DFT results

At the r2SCAN meta-GGA level, the neutral point defect Va_N (site 3 of 4) in trigonal germanium nitride (Ge3N4) (P31c) (cell size N_atoms = 28) (remark: doubtful) shows a total spin moment ms of the cell of 0.334 μ_B and a largest on-site spin moment of 0.033 μ_B.
At the MACE-MPA-0 (machine-learned potential) level, the neutral point defect O_i in trigonal Ge2PbC3 (P3m1) (24-atom supercell, referenced to the pure elements) (remark: doubtful: it relaxed to a cell whose proportions differ from the given one's by over 8%) shows a defect formation enthalpy ΔHf of -1.50 eV.
According to DFT-LDA, the (100) surface of AgCuAs2S2 (Pmn21) (3.9 Å film) has an ionization potential of 5.19 eV.
According to PW91, the (010) surface of PtNiGe2 (Pmc21) (11.9 Å film) has a vacuum work function of 4.54 eV.
According to GGA-PBEsol, the point defect Cl_Te (next to 3 Mg and 1 Zn) in trigonal MgZnTe2 (P3m1) (1 in every 18 substituted) (remark: doubtful) has a ΔE_sub of -0.13 eV.
At the Stillinger-Weber (force field) level, orthorhombic Cd4Se2STe (Pmm2) shows a volume per atom of 28.4 Å3/atom.
At the GGA-PBEsol level, Al3InGaAs5 (Pm) shows a mean separation ⟨d⟩ between indium and its 4 closest neighbors of 2.598 Å and a mean separation ⟨d⟩ between aluminum and its 4 closest neighbors of 2.465 Å.
According to GGA-PBEsol, monoclinic Cd6Te3S2Se (Cm) has a crystallographic density Dx of 5.573 g/cm³, a mean NN distance of 2.622 Å, an a of 16.25 Å, a b-axis length of 4.389 Å, a unit-cell parameter c of 10.41 Å and a ∠(a, c) of the conventional cell of 105.5 degrees.
At the PBE+D3(BJ) level, monoclinic Hf2ZrS2Se4 (Cm) shows a volume per atom of 23.5 Å3/atom.
According to GGA-PBE, the (111) surface of NiSi2 (Fm-3m) (15.6 Å film) (remark: doubtful: it includes the strain energy of another functional's geometry) has a surface energy γ of 1.00 J/m^2.
According to GGA-PBE, β-tin nitride has a bulk modulus K of 105 GPa. Experimentally, Sn3N4 (γ, spinel, Fd-3m) has a bulk modulus of 149 GPa (equation of state).
According to HSE06 hybrid DFT, trigonal Al2InGa3Sb6 (P31m) has a computed Eg^dir of 0.652 eV.